Computed values

With PBEsol, we obtain for the band of the Si-H stretch of SiH bonded to three Si (4 modes per cell) beside the reacting site before the step GaCl3(g) → GaCl2* + Cl* (at two bonded surface atoms (bare Si and bare Si)) on otherwise hydrogen-terminated Si(110) surface (1.3 nm² surface cell) (remark: not checked against measurements; rough, from few k-points) an I_IR per cell (in-plane, x + y) of 280 km/mol.
With r2SCAN+rVV10, we obtain for the band of the rock of CH3 bonded to N (mixed with the rock of CH3 bonded to C; the higher in wavenumber of 2 such; 2 modes per cell) at the reacting site before the step O-H* + (O)2Hf(NEtMe)2* → (O)3Hf(NEtMe)* + HNEtMe (earlier: Hf(NEtMe)4 binds at O-H and loses NEtMe as HNEtMe, then the grafted group loses NEtMe as HNEtMe to another O-H) on amorphous SiO2 with a surface OH density of 4.1 nm⁻² (1.5 nm² surface cell) (remark: not checked against measurements; one small patch, and a learned potential made the glass) an IR band intensity per simulation cell (electric field along the surface normal) of 39 km/mol.
With PBEsol, we obtain for the band of the Al-O stretch of O bonded to Al and two Hf (mixed with the skeletal bend at Hf bonded to six O; one mode per cell) at the reacting site after the step O-H* + AlEt3 → O-AlEt2* + C2H6 on hydroxylated monoclinic HfO2(-111), with 2.3 terminal OH and 2.3 bridging OH per nm² (1.3 nm² cell) (remark: not checked against measurements; the product may have lower forms; rough, from few k-points) an I_IR per cell (in-plane, x + y) of 240 km/mol.
With PBEsol, we obtain for the band of the antisymmetric C-H stretch of CH3 bonded to Al (2 modes per cell) at the reacting site after the step AlMe3 → AlMe2* + Me* on Ru(0001) with 0.25 ML of O in hcp hollows, (2×2) (1.0 nm² surface cell) (remark: not checked against measurements; the product may have lower forms) an IR band intensity per simulation cell (electric field along the surface normal) of 0.8 km/mol.
Calculations on the band of the bend of OH bonded to two Al (the 3rd highest in wavenumber of 3 such; 4 modes per cell) at the reacting site after the step O-H* + (O)2HfCl2* → (O)3HfCl* + HCl (earlier: HfCl4 binds at O-H and loses Cl as HCl, then the grafted group loses Cl as HCl to another O-H) on hydroxylated α-Al2O3(0001), with 15.3 bridging OH per nm² (1.4 nm² cell) with PBEsol (remark: not checked against measurements; the product may have lower forms; less sure, as it couples to atoms that were held) yield an IR band intensity per simulation cell (electric field along the surface normal) of 52 km/mol.
Calculations on the band of the Al-O stretch of OH bonded to Al and In (mixed with the Al-O stretch of OH bonded to Al and Zn; one mode per cell) at the reacting site after the step O-AlCl2* + H2O → O-AlCl(OH)* + HCl (earlier: AlCl3 monomer binds at O-H and loses Cl as HCl) on amorphous InGaZnO4 with a surface OH density of 6.9 nm⁻² (1.2 nm² surface cell) with r2SCAN+rVV10 (remark: not checked against measurements; one small patch, and a learned potential made the glass; noisy force constants; the product may have lower forms) yield an IR band intensity per simulation cell (electric field along the surface normal) of 0.0 km/mol.
Calculations on the band of the antisymmetric Hf-N stretch of NH2 bonded to Hf (2 modes per cell) at the reacting site before the step N-H* + N-Hf(NH2)3* → (N)2Hf(NH2)2* + NH3 (earlier: HfCl4 binds at N-H and loses Cl as HCl, then NH3 replaces the grafted group's Cl with NH2, releasing HCl (three times)) on β-phase Si3N4 (0001) surface with areal densities of 6.0 NH2/nm² and 6.0 NH/nm² (1.5 nm² surface cell) with PBEsol (remark: not checked against measurements; less sure, as it couples to atoms that were held; rough, from few k-points) yield an I_IR per cell (in-plane, x + y) of 240 km/mol.
With PBEsol, we obtain for the band of the symmetric W-C stretch of C bonded to O and three W (one mode per cell) at the reacting site after the step Mo(CO)6 → Mo(CO)5* + CO* on clean W(110) (1.1 nm² surface cell) (remark: not checked against measurements; the product may have lower forms) an IR band intensity per simulation cell (electric field along the surface normal) of 0.1 km/mol.
With PBEsol, we obtain for the band of the antisymmetric C-H stretch of CH3 bonded to Pt (6 modes per cell) at the reacting site after the step Pt(MeCp)Me3 → C9H15Pt* + H* (Pt(MeCp)Me3 dissociates at a C-H bond of the ring's methyl) on bare Ir(111) (1.0 nm² cell) (remark: not checked against measurements; the product may have lower forms) an IR band intensity per simulation cell (electric field along the surface normal) of 34 km/mol.
Calculations on the band of the umbrella of CH3 bonded to C (4 modes per cell) at the reacting site after the step SiH3(NiPr2) → SiH3* + NiPr2* on clean Mo(110) (1.1 nm² surface cell) with r2SCAN+rVV10 (remark: not checked against measurements; the product may have lower forms) yield an IR band intensity per simulation cell (electric field along the surface normal) of 4.5 km/mol.
Calculations on the band of the Cu-S stretch of S bonded to C and two Cu (mixed with the skeletal bend at S bonded to C and two Cu; skeletal bend at CH2 bonded to C and S; one mode per cell) at the reacting site after the step EtSH → SEt* + H* (EtSH dissociates at a bond to H) on clean Cu(111) (0.9 nm² surface cell) with rev-vdW-DF2 (remark: not checked against measurements; the product may have lower forms) yield an IR band intensity per simulation cell (electric field along the surface normal) of 1.2 km/mol.
Calculations on the band of the bend of SH bonded to Ge and Hf (the higher in wavenumber of 2 such; one mode per cell) at the reacting site after the step S-H* + HfCl4 → S-HfCl3* + HCl on Ge(100)-(2×1) with coadsorbed SH and H (one pair per dimer, all SH along one edge of the dimer row) (1.3 nm² surface cell) with PBEsol (remark: not checked against measurements; the product may have lower forms; rough, from few k-points) yield an I_IR per cell (in-plane, x + y) of 25 km/mol.
With r2SCAN+rVV10, we obtain for the band of the in-plane vibration of H bonded to three Rh (the lower in wavenumber of 2 such; one mode per cell) at the reacting site before the step Me* + H* → CH4 (earlier: CH4 dissociates at a bond to H) on clean Rh(111) (1.0 nm² surface cell) (remark: not checked against measurements) an IR band intensity per simulation cell (electric field along the surface normal) of 0.0 km/mol.
Calculations on the band of the Si-H stretch of SiH bonded to three Ge (one mode per cell) at the reacting site before the step Si-H* + Hf(NEtMe)4 → Si-Hf(NEtMe)3* + HNEtMe on Si0.5Ge0.5(100)-(2×1) at 1 ML H coverage (one H on each dimer atom) (1.2 nm² surface cell) with PBEsol (remark: not checked against measurements; one random arrangement of the alloy; rough, from few k-points) yield an I_IR per cell (in-plane, x + y) of 15 km/mol.
Calculations on the band of the antisymmetric Mo-C stretch of C bonded to Mo and O (3 modes per cell) at the reacting site after the step Mo(CO)6 → Mo(CO)5* + CO* on clean Al(111) (1.1 nm² surface cell) with r2SCAN+rVV10 (remark: not checked against measurements; the product may have lower forms) yield an IR band intensity per simulation cell (electric field along the surface normal) of 0.0 km/mol.
With PBEsol, we obtain for the band of the antisymmetric Al-N stretch of N bonded to three Al and Hf (3 modes per cell) at the reacting site after the step N-H* + N-Hf(NH2)3* → (N)2Hf(NH2)2* + NH3 (earlier: HfCl4 binds at N-H and loses Cl as HCl, then NH3 replaces the grafted group's Cl with NH2, releasing HCl (three times)) on NH2/H-terminated AlN(10-10) (one NH2 on each surface Al, one H on each surface N) (0.9 nm² surface cell) (remark: not checked against measurements; the product may have lower forms; rough, from few k-points) an I_IR per cell (in-plane, x + y) of 420 km/mol.